Calculated properties

[HISS] rhombohedral La5NS4 (space group R-3m, #166), (11-20) face, 7.9 Å film: calculated band gap = 0.0 eV